{"formula": "substitutional fluorine impurity (F_O) in low-density (5.24 g cm⁻³) amorphous InGaZnO4", "case": "EF = EC, with ½F2 and ½O2 as reference states", "xc": "HISS", "remark": "a learned potential made the glass; not checked against measurements", "site-to-site standard deviation of the formation energy in charge state +1 [eV]": 0.27}
{"formula": "dissociation step *RhH(PF3)4 → *RhH(PF3)3 + *PF3 on the (110) facet of RhAl terminated by both Al and Rh", "xc": "r²SCAN+rVV10//rev-vdW-DF2", "remark": "the same calculation in rev-vdW-DF2 missed its lab check", "forward activation barrier from the adsorbed reactant [eV]": 0.64, "transition-state level on the energy profile, with the gas-phase reactant as zero [eV]": -0.08}
{"formula": "bare Cu(111)", "case": "bis(cyclopentadienyl)ruthenium adsorbed on a full inhibitor layer of acetic acid (bound by AcOH → C2H3O2* + ½ H2; 6.7 per nm²), 1.48 nm² cell, gas at 10 Pa", "xc": "transition-state theory on rev-vdW-DF2//r²SCAN+rVV10", "remark": "not checked against measurements; with estimated vibrations", "log10 θeq of the intact molecule at 250 °C, neglecting reactions": -9.7}
{"formula": "reaction of [RuO(H2O)5]²⁺ with H2O2 in water to give [Ru(HO2)(OH)(H2O)4]²⁺ and H2O", "case": "ligand, in any protonation state: peroxide", "xc": "ωB97M-V/C-PCM//B3LYP-D4 with no outer waters", "remark": "not checked against measurements, and ωB97M-V/SMD's mean absolute error on binding constants is 8.1 log units", "base-10 logarithm of the equilibrium constant at 25 °C": 2.3}
{"formula": "gas-phase dissociative ionization e⁻ + SbMe2(iPr) → SbMe2 + iPr⁺ + 2 e⁻", "xc": "B2GP-PLYP-D3(BJ)//ωB97X-D3(BJ)", "remark": "not checked against measurements", "thermochemical reaction threshold ΔE(0 K) [eV]": 9.55}
{"formula": "transition state of the gas-phase ligand exchange Pt(MeCp)(CH3)3 + AlI3 → Pt(MeCp)(CH3)2I + Al(CH3)I2", "case": "reaction path with spin multiplicity 1", "xc": "ωB97X-D3(BJ)", "modulus of the imaginary frequency ω‡ [cm⁻¹]": 132, "overall charge on the first reactant's atoms by Hirshfeld (stockholder) partitioning [e]": 0.45}
{"formula": "amorphous In-Ga-Zn oxide (In:Ga:Zn = 1:3:6)", "case": "O atom (neighbours Ga at 1.85 Å (which has 4 O), Zn at 1.89 Å (4 O), Zn at 1.94 Å (4 O)), defect-free, quenched sample 3, 1 eV broadening, energy scale calibrated to ZnO's measured peak", "xc": "LAK with a full core hole on r²SCAN geometries", "remark": "not checked against measurements; a learned potential made the glass", "σ_peak (O K-edge absorption, 1st of 4 peaks) [Mb]": 1.17, "O K-edge XANES peak height (absolute cross section, 2nd of 4 peaks) [Mb]": 0.72, "O K-edge XANES peak cross-section (peak 3 of 4) [Mb]": 0.42, "maximum cross-section of the 4th of 4 peaks in the O K-edge absorption spectrum [Mb]": 0.46}
{"formula": "N on O's site in amorphous In-Ga-Zn oxide (In:Ga:Zn = 2:2:1)", "case": "Fermi level at the conduction band minimum, against ½N2 and ½O2", "xc": "r²SCAN", "remark": "a learned potential made the glass; not checked against measurements, and a related check on crystals missed", "site-to-site standard deviation of the formation energy in charge state +1 [eV]": 0.37, "site-to-site standard deviation of the formation energy in charge state -1 [eV]": 0.31}
{"formula": "low-cristobalite SiO2(101) with 4.9 single silanol groups per square nanometre", "case": "reaction O-Zr(NMe2)3* + H2O + H2O → O-Zr(NMe2)2(OH)* + HNMe2 + H2O (co-reactant's ligand exchange; following O-H* + Zr(NMe2)4 → O-Zr(NMe2)3* + HNMe2; the grafted Zr is bonded to one O and one OH of the surface), 1.63 nm² supercell", "xc": "HSE06-D3(BJ)//r²SCAN+rVV10", "remark": "r2SCAN+rVV10 missed its lab check on barriers; a barrierless path may exist", "activation energy from the adsorbed state [eV]": 0.26, "transition state energy with respect to the isolated reactants [eV]": -0.87, "reverse activation barrier measured from the adsorbed final state [eV]": 0.65, "energetic span δE, max(Ej − Ei) with state j after state i, desorption included [eV]": 0.96}
{"formula": "tantalum disilicide", "sg": "P6_222, No. 180", "case": "Zn_i diffusion", "xc": "RPBE on r²SCAN geometries", "remark": "not checked against measurements", "energy barrier for migration parallel to [100] [eV]": 0.69, "Em (3D) [eV]": 1.38, "formation energy of the highest transition state for Zn migration, referenced to bulk Zn [eV]": 4.69}
{"formula": "the gas-phase reaction Nb(NMe2)5 + NH3 → Nb(NH2)(NMe2)4 + HNMe2", "xc": "PBE0-D3(BJ)", "imaginary frequency of the transition state (absolute value) [cm⁻¹]": 1161, "transition-state N-H bond length (bond being broken) [Å]": 1.239, "transition-state Nb-N bond length (bond being broken) [Å]": 2.335, "length of the incipient N-H bond at the first-order saddle point [Å]": 1.339, "length of the incipient Nb-N bond at the first-order saddle point [Å]": 2.286}
{"formula": "reaction [RhCl(CO)2]2(g) + SiHCl3(g) + 2 H2(g) → Rh2Si(s) + 4 CO(g) + 5 HCl(g)", "xc": "rev-vdW-DF2", "remark": "this method missed its lab check, putting depositions too far uphill", "electronic contribution to the reaction energy [eV]": 3.30, "reaction free energy ΔG(T = 200 °C, pi = 1 bar for each gas) [eV]": -0.31, "reaction free energy ΔG(T = 300 °C, pi = 1 bar for each gas) [eV]": -1.01, "reaction free energy ΔG(T = 400 °C, pi = 1 bar for each gas) [eV]": -1.70}
{"formula": "isolated system of one neutral iron atom and one neutral rhenium atom", "case": "energy: CM frame, scattering: classical, potential: repulsive part, state: lowest found", "xc": "scalar-relativistic r²SCAN", "remark": "not checked against measurements", "cross section for momentum transfer at an energy of 100 eV [Å²]": 3.88, "cross section for momentum transfer at an energy of 300 eV [Å²]": 2.60, "cross section for momentum transfer at an energy of 1000 eV [Å²]": 1.54, "cross section for momentum transfer at an energy of 3000 eV [Å²]": 0.861}
{"formula": "amorphous MoO3, OH coverage 4.1 nm⁻² (native MoOx model)", "case": "reaction O-H* + MoO2Cl2 → O-MoO2Cl* + HCl at a full inhibitor layer of aniline (bound by aniline + OH* → C6H6N* + H2O; 2.7 per nm²), 1.46 nm² supercell, gas pressure 10 Pa", "xc": "transition-state theory on HSE06-D3(BJ)//r²SCAN+rVV10", "remark": "not checked against measurements; from a constrained structure, not a true saddle; one patch of a glass that a learned potential made; with estimated vibrations", "common logarithm of the net per-site reaction rate in s⁻¹ at 250 °C, competition from other reactions ignored": -1.4, "common logarithm of the net per-site reaction rate in s⁻¹ at 400 °C, competition from other reactions ignored": -1.4, "common logarithm of the net per-site reaction rate in s⁻¹ at 550 °C, competition from other reactions ignored": -1.3}
{"formula": "AlH2(acac) adsorbed on Al-terminated θ-CuAl2(001)", "case": "acac: acetylacetonate", "xc": "optB88-vdW//rev-vdW-DF2", "remark": "the same calculation in rev-vdW-DF2 missed its lab check; the surface itself rearranges", "surface binding energy of the adsorbate, Eb (negative if bound) [eV]": -2.42, "ΔE_form (ref. Al(s), CH4(g), H2O(g), H2(g)) [eV]": 1.47}
{"formula": "Ba3Hg10In", "sg": "Immm, No. 71", "case": "r2SCAN-relaxed structure, a < b < c", "xc": "HSE06 + Boltzmann transport with a constant mean free path", "remark": "the same calculation in r2SCAN missed its lab check", "apparent Hall density at T = 295 K based on the magnitude of the average RH [×10²² cm⁻³]": 10.8, "Hall-effect mobility at 295 K per nm of carrier mean free path [cm²/Vs]": 0.213}
{"formula": "the gas-phase reaction Pd(hfac)2 → Pd(hfac) + hfac", "case": "hfac: hexafluoroacetylacetonato", "xc": "PBE0-D3(BJ)", "remark": "not checked against measurements; the functionals disagree widely", "ΔH_diss(298 K) of the bond [kJ/mol]": 339.9, "entropy of reaction, ΔS_rxn (T = 298 K, P = 1 bar) [J/(mol K)]": 251}
{"formula": "a free-standing (011) film of 8 cation layers cut from polar orthorhombic (Pca21) ZrO2", "case": "polar axis c, with 1 H2O taken up on each face and 1 × (H⁺ taken off on the positive face and H⁺ added on the negative face) per 38 Å² cell", "xc": "r²SCAN+rVV10", "remark": "not checked against measurements; sensitive to the arrangement of H; the k-mesh can miss a band edge", "electron affinity E_vac − EC (bulk EC, surface with positive bound polarization charge) [eV]": 2.87, "electron affinity χ of the negatively poled surface, referenced to the bulk conduction band minimum [eV]": 2.75}
{"formula": "amorphous In-Ga-Zn oxide (In:Ga:Zn = 5:1:6)", "case": "O atom (neighbours Zn at 1.88 Å (which has 4 O), In at 2.02 Å (5 O), In at 2.12 Å (6 O); 3.77 Å from the defect) at an O vacancy holding one H (charge +1; as H on metal; the missing O was bonded to 1 In, 1 Ga and 2 Zn; nearest metals Zn at 1.9 Å, In at 2.0 Å, Ga at 2.9 Å, Zn at 3.5 Å and Zn at 3.6 Å)", "xc": "r²SCAN", "remark": "not checked against measurements; a learned potential made the glass; includes a lasting rearrangement of the glass; without the cell's charged background, about 0.2 eV higher per unit of positive charge; with the core hole its sign may differ", "ΔEB(O 1s, initial state) with respect to the pristine-film O average [eV]": -0.77, "initial-state oxygen 1s core-electron binding energy minus that of the same atom without the defect [eV]": -0.74}
{"formula": "electron-impact cracking of SbH2(SH) gas to SbH(SH)⁺ + H + 2e⁻", "xc": "ωB97M-V//ωB97X-D3(BJ)", "remark": "not checked against measurements", "thermochemical reaction threshold ΔE(0 K) [eV]": 10.45}
{"formula": "SiH3(NEt2) adsorbed on hydroxylated α-Al2O3(0001), with 15.3 bridging OH per nm²", "case": "undissociated, 0.73 molecules/nm²", "xc": "r²SCAN+rVV10", "remark": "not checked against measurements", "adsorption energy, negative when adsorption is favourable [eV]": -0.74}
{"formula": "indium nitride", "sg": "P6_3mc, No. 186", "case": "growth-type intrinsic stacking fault (I1) on (0001), ε∥ = +2% (biaxial, in-plane, tension positive)", "xc": "PBEsol on r²SCAN geometries", "remark": "not checked against measurements", "fault energy per unit area [mJ/m²]": 46.4}
{"formula": "V-substituted orthorhombic Pca2_1 Hf0.5Zr0.5O2 (V on 12.5% of cation sites) compensated by vacancies on 3.12% of cation sites", "case": "σ = 0, Zr14Hf13V4O64 SQS (one configuration), monodomain, direction 1 = longest axis, direction 3 = +P defined from the fluorite structure", "xc": "r²SCAN+rVV10", "remark": "not checked against measurements; uncertain, as one strain is very soft", "d33 piezoelectric coefficient [pm/V]": 1.7, "d31 piezoelectric coefficient [pm/V]": -193.2, "d32 piezoelectric coefficient [pm/V]": -1.4, "d15 piezoelectric coefficient [pm/V]": -107.9, "d24 piezoelectric coefficient [pm/V]": 23.0}
{"formula": "one Hf atom on a perfect InSe monolayer without a substrate", "case": "saddle-point geometry for through-sheet diffusion", "xc": "r²SCAN+rVV10", "E_def of the sheet [eV]": 4.11}
{"formula": "isolated system of one neutral chlorine atom and one neutral mercury atom", "case": "lowest-energy electronic solution found, vs. two non-interacting atoms", "xc": "scalar-relativistic CCSD(T)", "remark": "not checked against measurements", "E_int at R = 0.45 Å [eV]": 2641.1, "E_int at R = 0.5 Å [eV]": 1919.6, "E_int at R = 0.6 Å [eV]": 1084.8, "E_int at R = 0.7 Å [eV]": 646.8, "E_int at R = 0.8 Å [eV]": 389.3, "E_int at R = 0.9 Å [eV]": 238.6}
{"formula": "electron-impact cracking of BCl2(NH3) gas to BCl(NH3)⁺ + Cl + 2e⁻", "xc": "CCSD(T)//ωB97X-D3(BJ)", "remark": "not checked against measurements", "thermochemical reaction threshold ΔE(0 K) [eV]": 10.87}
{"formula": "the bcc W(110) / Rh2Si-terminated MnP-type RhSi(101) junction", "case": "listed from the bottom up, matched at 11:3 surface cells, strained by up to 2.2%, each crystal's close-packed rows turned from the last one's by 4°", "xc": "PBEsol + Landauer transport", "remark": "the same calculation in r2SCAN missed its lab check on sharp joins of pure metals; an idealized interface", "area-specific resistance [fΩ m²]": 5.46, "mean probability of electron backscattering into the lower W for incidence from that side [%]": 86.8, "mean electron reflection probability for incidence from the upper RhSi [%]": 41.8, "ballistic Landauer conductance per unit area [×10¹⁵ S/m²]": 0.1178}
{"formula": "reaction Ir(Cp)* → Ir(cyclo[CCHCHCHCH])* + H* on Si-terminated IrSi(011) (axes b < a < c)", "xc": "rev-vdW-DF2", "breaking C-H bond distance at the TS [Å]": 1.49, "imaginary frequency of the transition state (magnitude, rigid slab) [cm⁻¹]": 679, "q_ads(TS), net Bader charge [e]": -0.55, "ZPE correction to the forward barrier [eV]": -0.16}
{"formula": "gas-phase dissociative ionization e⁻ + ZnEt(tBu) → Zn(tBu) + C2H5⁺ + 2 e⁻", "xc": "PBE0-D3(BJ)//ωB97X-D3(BJ)", "remark": "not checked against measurements", "thermochemical reaction threshold ΔE(0 K) [eV]": 10.70}
{"formula": "gas-phase reaction AlBr3 → AlBr2 + Br", "xc": "a collision-limit estimate on CCSD(T)//PBE0-D3(BJ)", "remark": "not checked against measurements", "log10(k∞,max/s⁻¹) at 200 °C": -27.9, "log10(k∞,max/s⁻¹) at 300 °C": -20.1, "log10(k∞,max/s⁻¹) at 400 °C": -14.6}
{"formula": "isolated system of one neutral neon atom and one neutral scandium atom", "case": "lowest-energy electronic state found", "xc": "scalar-relativistic r²SCAN", "E_HOMO at R = 2.6 Å [eV]": -3.52, "E_HOMO at R = 2.8 Å [eV]": -3.57, "E_HOMO at R = 3 Å [eV]": -3.61, "E_HOMO at R = 3.25 Å [eV]": -3.64}
{"formula": "aluminum antimonide", "sg": "F-43m, No. 216", "case": "30-degree Shockley partial, Burgers vector 1/6⟨112⟩, line along ⟨110⟩, glide plane (111), core structure: glide set, with its core atoms paired along the line, dipole array with cores 21 Å apart", "xc": "r²SCAN", "remark": "not checked against measurements", "θ_min at the Sb core [degrees]": 92, "θ_max at the Sb core [degrees]": 124, "minimum relative change in atomic Voronoi volume at the Sb core, relative to bulk [%]": -4.6, "max[(V_Voronoi − V_bulk)/V_bulk] over atoms at the Sb core [%]": 8.3}